Simulation summary

When AgNO3 (space group P21212) is calculated with DFT-r2SCAN, the density of states effective mass for electrons is 4.0 m₀, the effective density of states at the conduction band edge at 300 K is 2e+20 cm^-3, the energy separation to the next conduction band is 0.02 eV, the hole effective mass is 4.4 m₀, the hole DOS effective mass is 6.5 m₀ and the effective density of states in the valence band at 300 K is 4.1e+20 cm^-3.
When rhombohedral trithorium tetranitride (Th3N4) (space group R-3m) is calculated with DFT-r2SCAN, the ratio of bulk to shear moduli (K/G) is 3.01, the speed of sound (longitudinal) is 4.62 km s⁻¹, the transverse elastic wave velocity v_t is 2.22 km s⁻¹, the v_m is 2.49 km s⁻¹, the Debye temperature T_D is 289 K and the κ_min is 0.76 W m-1 K-1.
When LuIrGe (space group Pnma) is calculated with DFT-r2SCAN, the heat of formation is -1.01 eV/atom.
We ran r2SCAN+rVV10 on monoclinic Sb3AsS6 (space group P21/m) and found that its volume is 24.7 Å³/atom.
When hexagonal Rb5Pb3Br12 (space group P-62m) is calculated with r2SCAN+rVV10, the worst-axis ρ_0λ is 290 ×10⁻¹⁶ Ω m².
We ran DFT-HSE06 on monoclinic HfV3O9 (space group Cc) and found that its max abs(m) in V atomic spheres is 0.64 μ_B.
We ran DFT-r2SCAN on orthorhombic Pt2Ga (space group Pnma) and found that its reflectance at a wavelength of 450 nm is 51 %, its reflectance at a wavelength of 550 nm is 58 %, its reflectance at a wavelength of 633 nm is 62 % and its reflectance at a wavelength of 650 nm is 62 %.
When rhombohedral BaRhIrZn (space group R3m) is calculated with DFT-r2SCAN, the Ba 5d contribution to N(E_F) in states per eV per Ba atom is 0.15, the Rh 4d contribution to N(E_F) in states per eV per Rh atom is 1.27, the Ir 5d contribution to N(E_F) in states per eV per Ir atom is 1.28 and the Zn 3d contribution to N(E_F) in states per eV per Zn atom is 0.016.
We ran r2SCAN+U on tetragonal MnFe2F8 (space group I-42m) and found that its ratio of bulk to shear moduli (K/G) is 3.08, its speed of sound (longitudinal) is 6.06 km s⁻¹, its transverse elastic wave velocity v_t is 2.89 km s⁻¹, its v_m is 3.25 km s⁻¹, its Debye temperature T_D is 430 K and its κ_min is 1.3 W m-1 K-1.
When Ta8Ir (space group I4/mmm) is calculated with DFT-r2SCAN, the DOS at the Fermi level is 0.86 per eV per atom.
When monoclinic NbWS4 (space group Pm) is calculated with r2SCAN+rVV10, the volume is 18.7 Å³/atom.
When monoclinic Pd3Pt4Zn (space group C2/m) is calculated with DFT-r2SCAN, the absorption cross section per unit volume of a small sphere in water from 400 to 700 nm is 15 μm²/μm³ and the absorption cross section per unit volume of a small sphere in water from 700 to 1350 nm is 2.6 μm²/μm³.